DFT results

PBE predicts that ordered Sn$_{0.5}$Si$_{0.5}$O$_2$ [F-43m] has a cell parameter a of 8.179 Å, a density of 2.559 g/cm3 and an average nearest-neighbour interatomic distance of 1.671 Å.
PBE predicts that alpha-GaAsO$_4$ (-3% (11-20) biaxial strain) has a cell parameter a of 5.035 Å, a cell length c of 11.31 Å, a density of 4.076 g/cm3, an average nearest-neighbour interatomic distance of 1.737 Å, a shortest bond length from As to its first coordination sphere of 1.712 Å and a longest As–neighbour distance in the first coordination sphere of 1.718 Å. When unstrained GaAsO4 (hexagonal, P3121) is measured, the density is 4.2 g/cm³ (calculated from X-ray cell). When unstrained GaAsO4 (α-quartz structure, P3121) is measured, a = 4.986, c = 11.375 Å (173 K, diffraction).
PBEsol predicts that LiAg3H4F8 [R-3m] (at 1.5 GPa) has a ΔV/V of -3.306 %.
HSE06 predicts that ordered PbSe$_{0.2}$Te$_{0.8}$ [I4/mmm] has a theoretical band gap of 0.9 eV.
r2SCAN gives ordered CdS$_{0.5}$Se$_{0.5}$ [R-3m] a theoretical lowest direct bandgap of 0.322 eV.
LDA+SOC gives ordered Sn$_{0.5}$Ge$_{0.5}$ [Pmm2] (-1% uniaxial strain parallel to [010]) (remark: doubtful) a near-Fermi-level density of states (DOS, window half-width ≈ 0.2 eV) of 0.110 states/eV per atom.
HSE06@PBE gives ordered MgS$_{0.25}$Se$_{0.25}$Te$_{0.5}$ [P-42m] ((001) in-plane biaxial strain of +1%, no out-of-plane cell relaxation) a theoretical lowest direct bandgap of 2.621 eV.
PBEsol predicts that Ag$_2$FBr [Amm2] (at 4 GPa) has a near-Fermi-level density of states (DOS, window half-width ≈ 0.2 eV) of 0.050 states/eV per atom.
PBEsol0 predicts that K$_2$O [Fm-3m] has a theoretical lowest direct bandgap of 4.835 eV.
PBE0+D3(BJ)-ATM predicts that Zr$_4$GeO$_{10}$ [Immm] has a theoretical lowest direct bandgap of 3.460 eV.
PBEsol predicts that Hf$_3$Co$_3$GeSi$_2$ [P-6] (+6.75% shear deformation between [11-20] and [0001]) has a near-Fermi-level density of states (DOS, window half-width ≈ 0.2 eV) of 0.676 states/eV per atom, a maximum spin magnetic moment on a single atom of 0.000 μB, an energy difference ΔE with respect to the unstrained lattice of 26.75 meV per atom and a τ$_{shear}$ of 8.894 GPa.
PBEsol predicts that Hf$_3$VO$_8$ [C2/m] has a shortest bond length from Hf to its first coordination sphere of 2.043 Å and a longest Hf–neighbour distance in the first coordination sphere of 2.099 Å.
SevenNet-0 (machine-learned potential) predicts that CdZn3Se2Te2 [Pm] (+2.4% biaxial strain in the (001) plane) has an energy difference ΔE with respect to the unstrained lattice of 6.886 meV per atom and an avg. in-plane stress (+ = tension) of 1.622 GPa.
r2SCAN predicts that C15 ZrMo$_2$ (+1.6% (001) biaxial strain) (remark: without LO-TO splitting) has a highest Γ-point phonon frequency of 313 cm⁻¹.
PBE+D3 gives cubic perovskite CsCaCl3 [Pm-3m] a ΔE$_f$ of -2.5 eV atom⁻¹.
HSE06@PBE predicts that cubic perovskite BaZrO$_3$ (+1.2% uniaxial strain parallel to [111]) has a theoretical band gap of 5.0 eV. In the lab, unstrained BaZrO3 (cubic perovskite, Pm-3m) shows a band gap of 5.3 eV.